We ran r²SCAN on PdSi in contact with Si (100), with B segregation and found that its interfacial energy is 1.05 J/m2.

We ran r²SCAN on Os in contact with AlAs (110) and found that its interfacial energy is 2.00 J/m2.

We ran r²SCAN on Ca2In in contact with InGaAs2 (001) and found that its interfacial energy is -1.34 J/m2.

We ran r²SCAN on ScNi2 in contact with BAs (001) and found that its interfacial energy is 0.45 J/m2.

We ran r²SCAN on Be5Au on 4H-SiC(0001) and found that its interfacial energy is 1.32 J/m2.

When Y3Si5 in contact with Ga2AsSb (001) is calculated with r²SCAN, the interfacial energy is 0.58 J/m2.

We ran r²SCAN on CaSi2 on H-terminated diamond(110) and found that its interfacial energy is 0.23 J/m2.

We ran r²SCAN on PtSn in contact with GaAs (100) and found that its interfacial energy is 0.84 J/m2.